Cl6 Cu2 Mn1 Pb1 (space group R-3, No. 148)
functional: DFT-HSE06
theoretical least direct gap: 3.71 eV
theoretical band gap with spin-orbit coupling: 3.12 eV

Ba2 Cl6 Cr1 (space group P21/c, No. 14)
functional: DFT-HSE06
theoretical least direct gap: 3.44 eV